Task: estimate the r2SCAN+U+rVV10 result for CoInCl₆ (No. 5).
Answer: exfoliation energy 12.4 meV Å⁻², E_exf 50 meV per atom, monolayer ionization energy 8.16 eV and monolayer EA 5.50 eV